{"compound": "YGaO3", "space_group": "P3m1, No. 156", "method": "DFT (PBEsol)", "electron effective mass m* [m_e]": 0.27}
{"compound": "ZnNa2SiO4", "space_group": "Pc, No. 7", "method": "DFT (r2SCAN)", "electron effective mass m* [m_e]": 0.43}
{"compound": "cubic perovskite PbCsBr3", "system": "applied [110]–[001] shear of +3%", "method": "DFT (PBEsol)", "remark": "doubtful: the result may have an error that comes from the set-up or the analysis", "electron effective mass m* [m_e]": 0.21}
{"compound": "SnSi3O8", "space_group": "P3m1, No. 156", "method": "AM05", "electron effective mass m* [m_e]": 1.02}
{"compound": "SnZnTe2", "system": "sheet", "method": "DFT (PBEsol)", "electron effective mass m* [m_e]": 0.30}
{"compound": "Al2LuLaO6", "space_group": "Pmma, No. 51", "system": "-1.2% (010) biaxial strain", "method": "DFT (PBE)", "electron effective mass m* [m_e]": 0.79}
{"compound": "HfSnSi2O8", "space_group": "I-4m2", "method": "LAK", "electron effective mass m* [m_e]": 0.44}
{"compound": "SnZnS2", "space_group": "P-6m2", "method": "DFT (LDA)", "electron effective mass m* [m_e]": 0.64}
{"compound": "tetragonal TiBaO3", "space_group": "P4mm, No. 99", "system": "+1.6% axial strain along [001] at fixed cross-section", "method": "DFT (r2SCAN)", "remark": "doubtful", "electron effective mass m* [m_e]": 0.72, "observed": "unstrained TiBaO3 (P4mm): electron mass = 6.5 m_e"}
{"compound": "InCrO3", "space_group": "R3c", "method": "DFT (PBE)", "electron effective mass m* [m_e]": 0.38}
{"compound": "ScInGa2O6", "space_group": "R3", "system": "on the lattice of ScAl2InO6", "method": "DFT (r2SCAN)", "electron effective mass m* [m_e]": 0.34}
{"compound": "TiSiC2", "space_group": "P3m1", "method": "DFT (LDA)", "electron effective mass m* [m_e]": 0.74}